Computed values

At the r²SCAN+rVV10 level, a C atom (bonded to 2 H, C and In) of intact adsorbed (3-dimethylaminopropyl)dimethylindium on amorphous InGaZnO4 surface with OH at an areal density of 6.9 nm⁻² (surface coverage 0.86 nm⁻²) (remark: one small patch, and a learned potential made the glass; the surface is metastable, as it has a lower form; partly dissociated, with a bond stretched by over 18%; a bond of the surface opens) shows a bond length d(C-H) of 1.09 angstrom, an interatomic distance between bonded C atoms of 1.54 angstrom, a bond length d(C-In) of 2.21 angstrom and a height along the surface normal, measured from the adsorbate-free slab's topmost heavy atom of 2.1 angstrom.
According to r²SCAN+rVV10, the etch step *TaBr3 + *Br → TaBr4(g) (the Ta is an adatom, and takes Br from the terrace) on Br-covered Ta(110) (0.8 Br atoms per nm² on the terrace) (A = 1.23 nm² per surface cell) (remark: not checked against measurements) has a ΔE_reaction (product adsorbed, most stable form found) of 0.51 eV.
At the r²SCAN+rVV10 level, the reaction In-O + CH3OH → In-OCH3 + H-O of one molecule with one In-O bond in amorphous In2O3 (at one 2.24 Å bond picked for a low transition state, with the attacked In bonded to 5 O, and the leaving O to 4 In at angles of 97°, 101° and 135° to the bond) (remark: this method missed its lab check on reaction energies; a learned potential made the glass; other bonds change too; the search is unsure in glasses with a metal; the molecule falls apart with no barrier) shows a free energy change of the reaction at 25 °C with every gaseous species at 1 bar of 2.38 eV, a free energy change of the reaction at 400 °C with every gaseous species at 1 bar of 3.18 eV and a free energy change of the reaction at 900 °C with every gaseous species at 1 bar of 4.21 eV.
According to r²SCAN+rVV10, a loss peak (mostly the bend of NH bonded to two Si) in the infrared difference spectrum (after less before, reacting groups only, field normal to the surface, 20 cm-1 line width) of the step Ru(chd)(CO)3 → Ru(chd)(CO)2* + CO (chd = 1,3-cyclohexadiene) on β-Si3N4(0001) surface terminated with 6.0 NH2 and 6.0 NH per nm² (A_cell = 1.5 nm²) (remark: such values missed their lab check in r2SCAN+rVV10; the product may have lower forms) has an ω_harm of 1226 cm⁻¹.
At the r²SCAN+rVV10 level, an adatom of Cl on free-standing monolayer WS2 (2H) under 2% biaxial tension (remark: not checked against measurements) shows a binding energy of the free neutral atom to the sheet (positive if bound) of 0.83 eV.
At the RPBE//rev-vdW-DF2 level, the reaction SiHCl3* → SiHCl2* + Cl* on Si-terminated CoSi2(111) precovered with 6.3 CH2CHCH2 per nm² (1.12 nm² cell) (remark: the surface itself rearranges; the search may have missed a lower arrangement of the layer; the barrier may be too low, as DFT didn't follow the whole path) shows an ETS − E(gas-phase reactant) of 4.70 eV.
At the PBE0-D3(BJ) on r²SCAN+rVV10 geometries level, the reaction Ge-Se + H2O → Ge-OH + H-Se of one molecule with one Ge-Se bond in amorphous GeSe (at one 2.4 Å bond picked for a low product, with the attacked Ge bonded to 4 Se, and the leaving Se to 2 Ge at an angle of 94° to the bond) (remark: a learned potential made the glass) shows a computed Eg (Γ point, unreacted cell without the molecule) of 1.97 eV, a computed Γ-point electronic gap of the cell in the initial state (molecule in place, not yet reacted) of 1.94 eV and a computed product-state energy gap of the cell at the Gamma point of 1.96 eV.
At the BEEF-vdW on rescaled rev-vdW-DF2 geometries level, atomic boron incorporated interstitially just below the (100)-oriented Mo surface (1.3 B/nm², most stable site at depth ≤ 2.15 Å) (remark: the same calculation in rev-vdW-DF2 missed its lab check on pure metals; a host atom moved far off its site; metastable, as a structure with a displaced host atom lies lower) shows a B absorption energy E_abs referenced to gas-phase BH3 − 3/2 H2 (negative values are exothermic) of -0.57 eV and a relative energy vs. surface B of 1.54 eV.
At the HSE06//r²SCAN+rVV10 level, the reaction O(surface) + 2 HBr(g) → 2 Br(surface) + H2O(g) on initially unmodified, bare monoclinic ZrO2(-111) in which 6.8 O per square nanometre have each given way to 2 Br (A = 1.33 nm² per surface cell) (remark: not checked against measurements; a rebuilt layer, which a real surface needn't reach) shows a mean ΔE_rxn from 5.3 nm⁻² up to this coverage of 0.14 eV.
At the r²SCAN level, an isolated [0001] wire in vacuum, 0.81 nm in diameter, of Pt2Al3 [P-3m1] (17 atoms per unit cell, composition Al10Pt7, T = 300 K, transport along the wire axis) (remark: not checked against measurements) shows a ballistic Landauer conductance of 4.25 G₀, a Sharvin conductance per unit area of 0.632 ×10¹⁵ S/m², a bulk-normalized ballistic conductance per area of 1.97 and a fraction of bulk conductivity at the same constant scattering time of 1.31.
At the HSE06 on r²SCAN geometries level, an O atom (bonded to 2 Ga and 1 Zn; 1.81 Å from the defect) at an O vacancy holding two H (charge +2; as one H on metal and a hydroxyl; the missing O was bonded to 2 Ga and 1 Zn; nearest metals Ga at 1.8 Å, Zn at 2.2 Å, Ga at 2.9 Å, Zn at 3.1 Å and Ga at 3.2 Å) in amorphous Ga-Zn-O with Ga:Zn = 1:1 (remark: such values missed their lab check; a learned potential made the glass) shows a ¹⁷O quadrupolar coupling constant C_Q of 4.92 MHz.
According to ωB97M-V/SMD//B3LYP-D4 with no outer waters and a literature proton hydration energy, the aqueous equilibrium [Pt(OH)4(H2O)2] + NO3⁻ + H⁺ ⇌ [Pt(NO3)(OH)3(H2O)2] + H2O (ligand, in any protonation state: nitrate) (remark: not checked against measurements, and ωB97M-V/SMD's mean absolute error on binding constants is 9.3 log units) has a log_10 K (25 °C) of 2.9 and a standard reaction Gibbs energy at 25 °C of -16.8 kJ mol⁻¹.
According to LC-ωPBE-D3(BJ)/SMD//B3LYP-D4, Si-O bond breaking by H2O, with assistance from H3PO4, in the water-solvated Si(GeH3)3-OH cluster model of SiGe (3 additional explicit H₂O, etchant at 1 mol L⁻¹, associative reaction path) (remark: this method missed its lab check; the change with temperature is unreliable) has a log10 of the per-bond transition state theory rate in s⁻¹ at 80 °C in 1 M etchant of 0.3 and a log10 of the per-bond transition state theory rate in s⁻¹ at 160 °C in 1 M etchant of 0.7.
At the RPBE//rev-vdW-DF2 level, splitting of RhCl(PF3)* into co-products RhCl* and PF3* on the (100) face of rhodium (remark: this method puts whole depositions too far uphill) shows a reaction energy relative to isolated adsorbed species, without coadsorbate interactions of -0.28 eV.
According to r²SCAN, an O atom (bonded to 3 In and 1 Zn; to 2 In and 1 Zn without the defect; 3.74 Å from the defect) at interstitial H (charge +1; as a hydroxyl; nearest metals Zn at 2.3 Å, Zn at 2.5 Å, In at 2.6 Å, In at 2.8 Å and In at 2.8 Å) in amorphous In-Ga-Zn-O (In:Ga:Zn = 3:1:1) (remark: such values missed their lab check; a learned potential made the glass; includes a lasting rearrangement of the glass) has a ¹⁷O quadrupolar coupling constant C_Q of 3.91 MHz and a η (EFG) of 0.06.
According to PBE0-D3(BJ)/SMD//B3LYP-D4, In-P bond breaking by H2O in the water-solvated In(OH)2(H2O)-PH2 cluster model of InP (hydrolyzed in pure water, 3 more waters included explicitly) (remark: this method missed its lab check; the metal has fewer neighbors than in many solids, so may react far more easily than its film; the metal may hold too few waters; ωB97M-V's barriers on metals are below measured ones) has a Gibbs free energy of activation ΔG‡ at 25 °C for the greatest climb from the reactants or any previously reached minimum of 78.0 kJ mol⁻¹ and a common logarithm of the transition-state theory (TST) rate per bond per second in pure water at 25 °C of -0.9.
According to HSE, polar orthorhombic (Pca21) HfO2 with Sr on 3.12% of the cation sites and Nb on 6.25% of the cation sites (stress-free, one quasi-random Hf29Nb2SrO64 cell, single domain, axis 1 the long one and 3 along the polarization as counted from fluorite) (remark: not checked against measurements) has an elastic stiffness coefficient c11 (Voigt notation) of 347 GPa, an elastic stiffness coefficient c22 (Voigt notation) of 403 GPa, an elastic stiffness coefficient c33 (Voigt notation) of 394 GPa, an elastic stiffness coefficient c23 (Voigt notation) of 129 GPa, an elastic stiffness coefficient c13 (Voigt notation) of 98 GPa and an elastic stiffness coefficient c12 (Voigt notation) of 133 GPa.
At the LC-ωPBE-D3(BJ)/SMD//B3LYP-D4 level, aqueous Si–N bond cleavage in Si(NHSiH3)(NH2)2-NH2 (Si3N4 cluster model) by H2O with the assistance of NH3 (3 additional explicit H₂O, etchant at 1 mol L⁻¹, associative reaction path) (remark: this method missed its lab check; ωB97M-V's Si-N barriers are far below those from measured etch rates) shows a Gibbs free energy of activation ΔG‡ at 25 °C for the greatest climb from the reactants or any previously reached minimum of 65.1 kJ mol⁻¹ and a log10 of the per-bond transition state theory rate in s⁻¹ at 25 °C in 1 M etchant of 1.4.
At the PBE0-D3(BJ)//ωB97X-D3(BJ) level, the gas-phase dissociative ionization e⁻ + GaH2(SMe) → GaH2 + SMe⁺ (rearranged) + 2 e⁻ (remark: not checked against measurements) shows a reaction threshold energy from thermochemistry at 0 K of 11.49 eV.
According to r²SCAN+rVV10, an orthorhombic (Pca2_1) ZrO2(111) ferroelectric capacitor with Ru(0001) electrodes at zero bias (6 cation planes thick, hcp Ru strained to fit the film, abrupt single-domain model, polarization counted from cubic fluorite, with 1 O removed for each outermost cation at its top interface, polarized away from the top interface, planes counted from the interface that the polarization points away from) (remark: not checked against measurements) has a local density of states at the Fermi energy in cation plane 1 of 0.20 per eV per cation, a local density of states at the Fermi energy in cation plane 2 of 0.0087 per eV per cation, a local density of states at the Fermi energy in cation plane 3 of 0.00046 per eV per cation, a local density of states at the Fermi energy in cation plane 4 of 0.00037 per eV per cation, a local density of states at the Fermi energy in cation plane 5 of 0.0063 per eV per cation and a local density of states at the Fermi energy in cation plane 6 of 0.13 per eV per cation.
At the HSE06 ΔSCF level, an O atom (bonded to 4 Al at 1.88 to 2.02 Å; 4.5 Å from the defect's centre; 2.8 Å into the amorphous Al2O3 from the interface at the Si face (0001) of 4H-SiC) at interstitial H (charge +1; 1.2 Å into the amorphous Al2O3 from the interface at the Si face (0001) of 4H-SiC) in a stack of Al2O3/4H-SiC(0001) stack (remark: atoms' shifts narrowly missed their lab check; one small model of the interface) shows an O 1s core-level shift with respect to the mean binding energy in the interior of a-Al2O3 without the defect of 0.09 eV.
According to harmonic transition-state theory on rev-vdW-DF2, the reaction CNH2* → NH2* + C* on Al/Cu-terminated η2-CuAl(001) (axes b < c < a) (remark: this method missed its lab check on barriers) has a log10 of the forward rate coefficient in s⁻¹ at 200 °C of 6.0, a log10 of the forward rate coefficient in s⁻¹ at 300 °C of 7.4, a log10 of the forward rate coefficient in s⁻¹ at 400 °C of 8.4 and a log10 of the reverse reaction rate per site in s⁻¹ at unit coverages and 300 °C of -1.0.
At the rev-vdW-DF2 level, adsorbed AlH(CH3)2 on Al3Sc(111) (mixed Al/Sc termination, 10.3 Sc/nm² preadsorbed) (lateral cell area: 1.16 nm²) (remark: this method missed its lab check on clean surfaces; the program warned about an electronic state; it may split as it lands) shows an adsorption energy E_ads (negative = bound) of -2.67 eV.
According to r²SCAN+rVV10 on rescaled r²SCAN geometries, one O atom captured by the P monovacancy in molybdenum phosphide [P-6m2] (remark: not checked against measurements) has a log₁₀(N_vac/N_host) for a trapped O fraction of 0.5 at T = 100 °C of -38.4, a log₁₀(N_vac/N_host) for a trapped O fraction of 0.5 at T = 400 °C of -21.6 and a log₁₀(N_vac/N_host) for a trapped O fraction of 0.5 at T = 800 °C of -13.8.